| formula | space group | functional | remark | highest optical phonon frequency at Γ [1/cm] |
|---|---|---|---|---|
| Heusler ScCu₂In | Fm-3m, No. 225 | r2SCAN | without LO-TO splitting | 236 |
| WC-type RuB | - | HSE06 | without LO-TO splitting | 550 |